DFT results

| Compound | Space group | Functional | Result |
|---|---|---|---|
| Th5Sn4 | P6_3/mcm, No. 193 | r2SCAN | electrons per atom (filled shells, Sn 5p) 2.7; band centre from the Fermi level (filled shells, Sn 5p) -1.92 eV |
| n-decane (C10H22) | - | r2SCAN+rVV10 | mean Bader basin volume (C) 8.5 Å³; mean Bader basin volume (H) 6.7 Å³ |
| CsRb2InP2 | Ibam, No. 72 | r2SCAN+rVV10 | energy above hull 30 meV/atom; cohesive energy 2.53 eV/atom; density 3.77 g/cm³ |
| TaW3 | Cmmm, No. 65 | r2SCAN | field gradient Vzz (Ta) 8.28 ×10²¹ V/m²; field gradient's asymmetry (Ta) 0.27; quadrupole coupling size (Ta) 635 MHz; highest NQR line (Ta) 135 MHz |
| Y6BiSb3Te2 | C2/m, No. 12 | r2SCAN+rVV10 | nearest neighbours (Y–Sb) 3.04 Å; nearest neighbours (Y–Bi) 3.12 Å; nearest neighbours (Y–Te) 3.13 Å |
| K4FeNp3O12 | Im-3m, No. 229 | r2SCAN | states at Fermi level with spin-orbit coupling 0.39 per eV per atom |
| TlMnFeCl5 | P-1 | r2SCAN+U+rVV10 | formation energy -1.34 eV/atom |
| CaGaO(BO3) | Ccc2, No. 37 | r2SCAN + SOC | valence spin splitting 0.00 meV; conduction spin splitting 0.00 meV |